Relaxed structures from a DFT study of Ni on Ga's site at the As core of the 30° Shockley partial in GaAs (F-43m)

They can include metastable forms and reference structures, such as a clean host or a free molecule. Learned potentials proposed many of the starting structures, and made any amorphous part.

The defect in the dipole's cell (As288Ga287Ni, net moment 1 μB), relaxed in r2SCAN:
576
Lattice="21.4436 -19.6645 0.9696 20.3312 19.6645 -0.8532 0 0 16.0337" pbc="T T T"
As 12.495 9.408 -0.36
Ga 28.724 10.237 -0.291
As 17.192 6.131 -0.183
As 24.15 6.124 -0.152
Ga 19.513 6.94 -0.152
Ga 26.456 6.942 -0.206
As 19.49 9.395 -0.164
As 26.428 9.393 -0.21
Ga 14.83 10.215 -0.233
Ga 21.807 10.209 -0.159
As 14.858 12.676 -0.205
Ga 24.124 13.485 -0.153
As 21.909 2.851 -0.072
Ga 17.251 3.678 -0.118
Ga 24.214 3.671 -0.098
As 21.812 12.664 -0.122
Ga 17.191 13.487 -0.132
As 24.158 15.937 -0.071
Ga 22.019 0.398 0.044
As 17.259 15.944 -0.044
Ga 19.591 16.777 -0.018
As 12.946 -0.462 0.145
Ga 15.19 0.408 0.05
Ga 26.86 -2.857 0.237
Ga 12.91 -2.925 0.26
As 29.296 -6.935 0.402
Ga 10.713 -6.226 0.44
As 10.633 -3.82 0.37
As 31.645 -3.585 0.396
Ga 31.625 -6.067 0.496
As 8.394 -6.998 0.59
Ga 6.135 -2.906 0.694
Ga 34.003 -2.808 0.862
As 6.144 -0.427 0.872
Ga 3.912 0.442 0.974
As 41.228 -0.423 1.104
Ga 38.939 0.411 1.164
As 4.222 2.886 1.209
As 34.165 -0.367 1.283
Ga 6.586 3.686 1.274
As 6.639 6.145 1.372
Ga 34.489 3.748 1.504
As 34.526 6.189 1.531
Ga 8.984 6.93 1.558
Ga 11.33 10.255 1.618
As 11.424 2.81 1.686
As 32.19 2.994 1.675
As 13.688 6.131 1.722
Ga 29.908 7.001 1.67
As 29.89 9.44 1.689
As 9.564 -0.606 1.814
Ga 13.736 3.674 1.799
Ga 27.678 3.681 1.85
As 27.621 6.137 1.789
Ga 16.015 6.945 1.806
As 16.002 9.402 1.785
As 22.962 9.39 1.842
Ga 18.327 10.213 1.838
Ga 25.272 10.207 1.802
As 25.268 12.658 1.835
As 18.426 2.855 1.91
As 25.379 2.857 1.91
Ga 20.739 3.669 1.92
As 20.677 6.123 1.861
Ga 22.99 6.937 1.852
As 18.344 12.67 1.875
Ga 20.665 13.488 1.893
As 23.215 -0.419 2.047
As 30.043 -0.408 1.954
Ga 25.517 0.403 2.009
As 20.719 15.945 1.98
Ga 23.038 16.776 1.958
As 16.265 -0.416 2.108
Ga 11.751 0.392 2.084
Ga 18.564 0.405 2.066
As 18.732 -16.789 2.209
Ga 21.045 -15.958 2.176
As 21.038 -3.685 2.184
Ga 16.38 -2.869 2.198
Ga 23.352 -2.871 2.189
As 21.109 -13.502 2.251
Ga 16.498 -12.669 2.309
Ga 23.429 -12.684 2.262
As 16.502 -10.219 2.328
As 23.451 -10.227 2.289
Ga 18.81 -9.405 2.287
Ga 25.777 -9.414 2.333
As 18.787 -6.953 2.266
As 25.769 -6.956 2.305
Ga 14.146 -6.153 2.34
Ga 21.099 -6.139 2.253
As 14.08 -3.703 2.278
As 28.052 -3.677 2.284
Ga 30.374 -2.821 2.322
Ga 11.869 -9.419 2.449
Ga 28.095 -6.134 2.378
Ga 9.559 -3.001 2.395
Ga 32.171 0.654 2.379
As 30.451 -10.257 2.485
As 11.846 -6.972 2.464
As 32.795 -6.933 2.536
Ga 7.24 -6.186 2.608
As 7.249 -3.744 2.678
Ga 35.138 -6.15 2.758
As 35.195 -3.692 2.845
Ga 7.488 0.414 2.767
Ga 37.551 -2.891 2.938
As 2.835 -0.423 2.982
Ga 0.553 0.42 3.042
As 37.793 -0.437 3.151
Ga 35.509 0.366 3.249
As 7.791 2.831 3.271
As 35.618 2.855 3.459
Ga 10.167 3.586 3.611
As 10.163 6.073 3.597
Ga 33.377 6.995 3.552
Ga 31.084 3.848 3.689
As 31.049 6.262 3.677
Ga 12.492 6.931 3.701
As 12.495 9.407 3.65
Ga 28.737 10.229 3.715
As 14.923 2.852 3.846
As 28.84 2.862 3.842
As 17.187 6.125 3.826
Ga 26.463 6.95 3.799
As 19.49 9.394 3.844
As 26.432 9.401 3.796
Ga 14.827 10.22 3.777
As 14.85 12.683 3.807
As 21.913 2.853 3.934
Ga 17.247 3.67 3.895
Ga 24.216 3.671 3.909
As 24.157 6.125 3.854
Ga 19.509 6.938 3.858
Ga 21.808 10.21 3.85
As 21.819 12.667 3.886
Ga 17.182 13.488 3.882
Ga 24.134 13.488 3.856
As 24.182 15.947 3.937
Ga 22.055 0.401 4.041
Ga 28.913 0.381 3.979
As 17.24 15.944 3.977
Ga 19.569 16.775 3.997
As 19.759 -0.418 4.061
As 26.625 -0.421 4.057
Ga 15.051 0.406 4.089
As 22.186 -16.782 4.176
Ga 17.579 -15.964 4.23
Ga 24.516 -15.951 4.187
As 17.563 -3.69 4.2
As 24.529 -3.691 4.218
Ga 19.867 -2.87 4.176
As 12.733 -0.437 4.201
As 17.641 -13.506 4.296
As 24.586 -13.496 4.271
Ga 19.951 -12.684 4.263
Ga 26.919 -12.684 4.335
As 19.967 -10.227 4.288
Ga 15.347 -9.411 4.343
Ga 22.283 -9.411 4.288
As 15.323 -6.964 4.327
As 22.266 -6.955 4.267
Ga 17.626 -6.141 4.27
Ga 24.587 -6.145 4.294
Ga 12.932 -2.888 4.287
Ga 26.848 -2.866 4.253
As 13.045 -10.234 4.42
As 26.952 -10.221 4.352
As 29.3 -6.931 4.409
As 31.662 -3.582 4.401
Ga 29.287 -9.405 4.461
Ga 10.673 -6.139 4.474
Ga 31.632 -6.066 4.502
As 10.632 -3.666 4.487
As 8.384 -6.989 4.599
Ga 6.17 -2.902 4.726
As 6.407 -0.437 4.833
Ga 34.044 -2.846 4.856
Ga 4.09 0.417 4.948
Ga 32.256 0.649 4.863
As 41.156 -0.425 5.135
Ga 38.868 0.414 5.208
As 4.248 2.875 5.208
As 34.38 -0.432 5.279
Ga 6.597 3.681 5.268
As 6.647 6.142 5.371
Ga 34.511 3.753 5.481
As 34.534 6.192 5.536
As 32.227 2.974 5.639
Ga 8.988 6.931 5.561
Ga 11.33 10.257 5.627
As 11.382 2.783 5.717
As 13.675 6.113 5.735
Ga 29.902 7.007 5.708
As 29.889 9.442 5.71
Ga 13.718 3.648 5.816
Ga 27.669 3.684 5.829
As 27.615 6.139 5.798
Ga 16.006 6.935 5.814
As 15.998 9.394 5.791
Ga 18.325 10.207 5.845
Ga 25.271 10.199 5.813
As 25.26 12.648 5.85
As 30.242 -0.351 5.949
As 18.434 2.856 5.916
As 25.372 2.855 5.92
Ga 20.745 3.67 5.928
As 20.679 6.123 5.868
Ga 22.992 6.935 5.858
As 22.961 9.387 5.85
As 18.346 12.664 5.88
Ga 20.666 13.485 5.898
Ga 18.589 0.406 6.042
Ga 25.479 0.402 6.047
As 20.723 15.943 5.981
Ga 23.039 16.781 5.958
As 16.3 -0.422 6.061
As 23.187 -0.423 6.075
As 18.717 -16.787 6.222
Ga 21.033 -15.955 6.189
As 21.033 -3.686 6.197
Ga 16.408 -2.875 6.2
Ga 23.346 -2.873 6.201
As 21.103 -13.5 6.262
Ga 16.505 -12.667 6.315
Ga 23.423 -12.676 6.273
As 16.504 -10.219 6.339
As 23.452 -10.22 6.298
Ga 18.812 -9.405 6.297
Ga 25.779 -9.406 6.344
As 18.786 -6.952 6.279
As 25.776 -6.946 6.314
Ga 14.161 -6.164 6.335
Ga 21.097 -6.14 6.265
As 14.12 -3.712 6.268
As 28.075 -3.658 6.289
Ga 30.402 -2.784 6.32
Ga 11.625 0.379 6.274
Ga 11.879 -9.448 6.43
As 11.867 -7.011 6.418
Ga 28.106 -6.12 6.385
As 30.452 -10.256 6.492
As 32.792 -6.931 6.548
Ga 7.233 -6.212 6.632
Ga 9.525 -3.01 6.606
As 7.226 -3.772 6.72
Ga 35.133 -6.147 6.779
As 35.181 -3.688 6.883
As 2.873 -0.416 6.926
Ga 37.533 -2.879 6.962
Ga 0.584 0.421 7.001
Ga 7.352 0.432 6.957
As 37.709 -0.419 7.208
As 9.517 -0.62 7.255
Ga 35.412 0.444 7.339
As 7.758 2.854 7.294
As 35.6 2.902 7.481
Ga 10.149 3.601 7.636
As 10.155 6.082 7.608
Ga 33.374 6.989 7.562
Ga 31.085 3.729 7.676
As 31.069 6.18 7.677
Ga 12.488 6.933 7.71
As 12.495 9.408 7.658
Ga 28.725 10.227 7.728
As 28.812 2.885 7.84
As 17.193 6.132 7.834
Ga 26.456 6.938 7.811
As 26.427 9.389 7.807
Ga 14.83 10.215 7.785
As 14.859 12.676 7.813
Ga 28.998 0.44 7.913
As 14.943 2.849 7.853
As 21.909 2.851 7.946
Ga 17.255 3.68 7.899
Ga 24.214 3.67 7.92
As 24.149 6.123 7.865
Ga 19.513 6.941 7.866
As 19.489 9.395 7.854
Ga 21.806 10.207 7.859
As 21.81 12.663 7.896
Ga 17.192 13.487 7.887
Ga 24.122 13.478 7.869
As 24.148 15.933 7.949
As 26.696 -0.409 8.034
As 17.262 15.944 7.977
Ga 19.596 16.777 8.006
As 19.719 -0.416 8.083
Ga 15.208 0.409 8.071
Ga 22.02 0.398 8.063
As 22.194 -16.783 8.175
Ga 17.579 -15.959 8.247
Ga 24.523 -15.955 8.186
As 17.561 -3.687 8.218
As 24.537 -3.683 8.224
Ga 19.863 -2.868 8.19
As 12.964 -0.461 8.163
As 17.639 -13.501 8.309
As 24.589 -13.499 8.272
Ga 19.95 -12.682 8.275
Ga 26.924 -12.693 8.339
As 19.969 -10.225 8.299
Ga 22.285 -9.408 8.299
As 15.316 -6.964 8.339
As 22.27 -6.952 8.276
Ga 17.619 -6.141 8.282
Ga 24.591 -6.139 8.301
Ga 12.99 -2.925 8.289
Ga 26.858 -2.858 8.253
As 13.032 -10.23 8.434
As 26.953 -10.228 8.36
Ga 15.339 -9.415 8.352
As 29.296 -6.935 8.419
As 31.645 -3.585 8.413
Ga 29.286 -9.409 8.469
Ga 10.737 -6.312 8.469
Ga 31.625 -6.067 8.513
As 10.764 -3.906 8.459
As 8.395 -7.006 8.611
Ga 6.115 -2.902 8.749
Ga 34.003 -2.808 8.88
As 6.148 -0.428 8.889
Ga 3.91 0.441 8.994
As 41.228 -0.424 9.125
Ga 38.938 0.411 9.184
As 4.223 2.885 9.225
As 34.164 -0.366 9.3
Ga 6.586 3.684 9.291
As 6.638 6.144 9.39
Ga 34.489 3.748 9.522
As 34.526 6.189 9.552
Ga 8.984 6.929 9.577
Ga 11.329 10.254 9.636
As 11.422 2.802 9.704
As 32.19 2.994 9.693
As 13.687 6.128 9.739
Ga 29.908 6.999 9.688
As 29.892 9.437 9.71
As 9.585 -0.651 9.783
Ga 13.735 3.669 9.816
As 27.621 6.136 9.807
Ga 16.014 6.943 9.823
As 16.002 9.401 9.803
Ga 25.273 10.205 9.821
As 18.427 2.855 9.928
As 25.379 2.856 9.928
Ga 20.739 3.67 9.938
Ga 27.678 3.68 9.868
As 20.677 6.123 9.879
Ga 22.99 6.937 9.87
As 22.963 9.39 9.859
Ga 18.328 10.213 9.856
As 18.346 12.67 9.894
As 25.27 12.655 9.854
Ga 20.668 13.488 9.912
As 30.042 -0.408 9.972
Ga 25.516 0.403 10.027
As 20.732 15.945 10.004
Ga 23.057 16.775 9.991
As 16.268 -0.418 10.133
As 23.215 -0.42 10.065
Ga 11.758 0.384 10.103
Ga 18.565 0.405 10.087
As 18.731 -16.789 10.227
Ga 21.044 -15.958 10.195
As 21.039 -3.685 10.205
Ga 16.406 -2.871 10.223
Ga 23.351 -2.871 10.208
As 21.108 -13.502 10.27
Ga 16.498 -12.669 10.327
Ga 23.428 -12.684 10.281
As 16.501 -10.22 10.348
As 23.45 -10.227 10.307
Ga 18.81 -9.405 10.305
As 18.787 -6.953 10.286
As 25.767 -6.956 10.323
Ga 21.099 -6.138 10.271
As 14.12 -3.71 10.306
As 28.051 -3.678 10.301
Ga 30.373 -2.821 10.338
Ga 25.776 -9.414 10.352
Ga 14.157 -6.163 10.352
Ga 28.093 -6.134 10.395
Ga 9.597 -3.052 10.417
Ga 32.17 0.654 10.396
As 30.45 -10.258 10.502
Ga 11.881 -9.448 10.47
As 11.87 -7.014 10.488
As 32.795 -6.934 10.553
Ga 7.244 -6.196 10.637
As 7.272 -3.755 10.695
Ga 35.138 -6.151 10.775
Ga 7.507 0.399 10.78
As 35.195 -3.692 10.863
Ga 37.551 -2.891 10.957
As 2.842 -0.424 11.004
Ga 0.557 0.419 11.061
As 37.791 -0.437 11.169
Ga 35.508 0.367 11.267
As 7.799 2.821 11.281
As 35.617 2.855 11.478
Ga 10.171 3.581 11.635
As 10.164 6.069 11.613
Ga 33.379 6.994 11.576
Ga 31.084 3.849 11.707
As 31.05 6.263 11.696
Ga 12.491 6.929 11.718
As 12.495 9.405 11.667
Ga 28.738 10.239 11.734
As 17.186 6.122 11.843
Ga 26.464 6.953 11.817
As 26.435 9.404 11.814
Ga 14.827 10.219 11.794
As 14.85 12.683 11.824
As 14.916 2.845 11.864
As 28.84 2.862 11.859
Ga 17.242 3.666 11.912
Ga 24.216 3.672 11.926
As 24.158 6.127 11.871
Ga 19.508 6.937 11.876
As 19.492 9.394 11.862
Ga 21.811 10.212 11.868
As 21.826 12.67 11.904
Ga 17.183 13.488 11.899
Ga 24.143 13.494 11.879
Ga 28.912 0.381 11.997
As 21.913 2.854 11.951
As 17.242 15.944 11.994
As 24.229 15.95 11.965
Ga 19.572 16.774 12.015
As 19.759 -0.418 12.081
As 26.626 -0.421 12.074
Ga 15.029 0.396 12.107
Ga 22.054 0.402 12.06
As 22.188 -16.783 12.193
Ga 17.579 -15.964 12.248
Ga 24.519 -15.954 12.207
As 17.568 -3.689 12.23
As 24.529 -3.691 12.236
Ga 19.87 -2.87 12.2
As 12.707 -0.454 12.228
As 17.64 -13.505 12.315
As 24.587 -13.498 12.289
Ga 19.95 -12.683 12.281
As 19.965 -10.226 12.307
Ga 22.282 -9.41 12.306
As 22.265 -6.955 12.286
Ga 17.624 -6.142 12.291
Ga 24.586 -6.144 12.312
Ga 12.902 -2.915 12.284
Ga 26.847 -2.866 12.27
Ga 26.92 -12.687 12.354
As 26.952 -10.224 12.37
Ga 15.346 -9.408 12.363
As 15.322 -6.962 12.351
As 29.299 -6.932 12.426
As 31.661 -3.583 12.417
As 13.047 -10.237 12.451
Ga 29.287 -9.406 12.478
Ga 10.686 -6.124 12.466
Ga 31.631 -6.066 12.518
As 10.611 -3.674 12.529
As 8.396 -6.982 12.624
Ga 6.247 -2.912 12.787
Ga 34.042 -2.846 12.873
As 6.43 -0.439 12.855
Ga 32.255 0.65 12.88
Ga 4.109 0.412 12.966
As 41.157 -0.425 13.152
Ga 38.869 0.414 13.225
As 4.255 2.872 13.225
As 34.379 -0.432 13.296
Ga 6.606 3.668 13.286
As 6.651 6.134 13.387
Ga 34.511 3.754 13.501
As 34.534 6.194 13.56
Ga 8.989 6.93 13.578
Ga 11.33 10.256 13.643
As 11.37 2.758 13.735
As 32.228 2.975 13.656
Ga 29.903 7.011 13.725
As 29.889 9.447 13.728
Ga 13.705 3.634 13.832
Ga 27.669 3.686 13.845
As 13.671 6.104 13.752
As 27.616 6.141 13.815
Ga 16.002 6.93 13.831
As 15.996 9.391 13.808
Ga 25.281 10.215 13.83
As 18.432 2.856 13.933
As 25.373 2.856 13.937
Ga 20.744 3.671 13.944
As 20.681 6.125 13.885
Ga 22.995 6.941 13.874
As 22.969 9.396 13.867
Ga 18.324 10.205 13.862
As 18.347 12.663 13.897
As 25.283 12.669 13.868
Ga 20.668 13.486 13.914
As 30.242 -0.351 13.966
As 20.731 15.943 13.994
Ga 23.053 16.777 13.972
As 16.288 -0.423 14.077
As 23.188 -0.422 14.092
Ga 18.581 0.405 14.057
Ga 25.479 0.402 14.064
As 18.718 -16.787 14.239
Ga 21.035 -15.956 14.206
As 21.034 -3.686 14.219
Ga 16.385 -2.876 14.219
Ga 23.347 -2.873 14.22
As 21.104 -13.5 14.279
Ga 16.504 -12.665 14.333
Ga 23.424 -12.676 14.29
As 23.452 -10.22 14.314
Ga 18.81 -9.404 14.316
As 18.784 -6.951 14.3
As 25.776 -6.947 14.331
Ga 21.096 -6.14 14.284
As 14.091 -3.704 14.287
As 28.075 -3.658 14.306
Ga 30.402 -2.784 14.337
Ga 11.551 0.335 14.309
As 16.502 -10.216 14.36
Ga 25.779 -9.406 14.361
As 11.851 -6.988 14.439
Ga 14.146 -6.153 14.353
Ga 28.106 -6.12 14.402
As 30.452 -10.258 14.508
Ga 11.873 -9.426 14.453
Ni 9.588 -2.93 14.523
As 32.792 -6.932 14.564
Ga 7.253 -6.144 14.65
Ga 35.132 -6.148 14.795
As 7.393 -3.709 14.773
As 35.179 -3.689 14.898
As 2.878 -0.418 14.938
Ga 37.531 -2.879 14.976
Ga 0.59 0.42 15.014
Ga 7.39 0.421 14.987
As 37.708 -0.419 15.223
As 9.484 -0.748 15.318
As 7.766 2.849 15.317
Ga 35.412 0.443 15.355
As 35.601 2.901 15.498
Ga 10.149 3.603 15.65
As 10.156 6.084 15.624
Ga 33.37 7 15.581
Ga 31.086 3.731 15.693
As 31.069 6.183 15.693
Ga 12.488 6.933 15.725
Ga 28.999 0.441 15.93
As 14.938 2.849 15.869
As 28.813 2.886 15.857
As 19.716 -0.416 16.097
As 26.698 -0.409 16.05
As 22.197 -16.784 16.191
Ga 24.527 -15.955 16.202
As 17.548 -3.685 16.235
As 24.539 -3.683 16.241
Ga 19.855 -2.868 16.207
Ga 17.58 -15.959 16.263
As 17.64 -13.501 16.326
As 24.591 -13.499 16.287
Ga 19.951 -12.682 16.291
As 19.97 -10.225 16.315
Ga 22.286 -9.408 16.315
As 22.271 -6.953 16.293
Ga 17.611 -6.139 16.3
Ga 24.592 -6.139 16.318
Ga 26.926 -12.695 16.353
As 26.954 -10.23 16.375
Ga 15.334 -9.407 16.371
As 15.305 -6.956 16.358
As 13.025 -10.216 16.455
Ga 29.286 -9.41 16.485
